Computed values

We ran PBEsol on HSE06 geometries on the Ru interstitial in Si (charge 0, spin 1, about Td symmetry, nucleus: Si with 4 Si at 2.35 to 2.36 Å, 4.73 Å from the atom with the most spin, mean of 4 alike) and found that its spin density integrated over the atom's Voronoi cell is -0.001 electrons. We ran r2SCAN on HSE06 geometries on a Co-for-Si substitution in 4H-SiC (4H polytype, charge -2, spin 3/2, on the hexagonal site of Si, about C3v symmetry, nucleus: C with 3 Si at 1.82 to 1.83 Å and 1 Co at 2.02 Å, 2.02 Å from the atom with the most spin, mean of 3 alike) and found that its spin density integrated over the atom's Voronoi cell is 0.083 electrons.